Calculated properties

r²SCAN+rVV10 gives a neutral Zr-on-Cr antisite defect in ZrCrGe [P31m] (27-atom supercell) an electronic DOS in a window of about ±0.4 eV centered on the Fermi energy of 0.541 states/eV per atom, a spin polarisation near the Fermi level of -9.37 %, a total spin moment m_s of the cell of 15.56 μ_B and a highest spin magnetic moment among all atomic sites of 2.840 μ_B.
DFT (r2SCAN) predicts that the (100) face of LaNiRhSn₂ [P4/nmm] (d_slab = 4.4 Å) has a mean nearest-neighbour (NN) spacing of 2.613 Å, a distance between the top and bottom atomic planes of the slab of 3.131 Å and a shortest nearest-neighbor distance of 2.552 Å.
vdW-DF2 predicts that a neutral N-on-C antisite (next to 6 Ti) in HfTi2C2N [P3m1] (54-atom cell, from the pure elements) (remark: doubtful: it includes the strain energy of another functional's geometry) has a formation enthalpy of -1.59 eV.
GLLB-SC gives spinel Sn₃N₄ an average electron effective mass of 0.13 mₑ.
HLE17 gives the (110) face of Mg₂NiAg [Fm-3m] (d_slab = 4.5 Å) a workfunction of 3.92 eV.
r²SCAN+SOC predicts that a neutral vacancy on the Nb sublattice (site 2 of 3) in Nb₁₀Ge₇ [P-31m] (34-atom host supercell, Ge-rich regime) has a formation enthalpy of 1.02 eV.
DFT (r2SCAN) predicts that the (010) face of RuSn₄ [Ccce] (d_slab = 11.8 Å) has an electronic DOS in a window of about ±0.2 eV centered on the Fermi energy of 0.666 states/eV per atom.
hybrid DFT (HSE06) predicts that the (101) face of FeIn₂Se₄ [I-42m] (d_slab = 15.4 Å) has a calculated bandgap of 1.47 eV.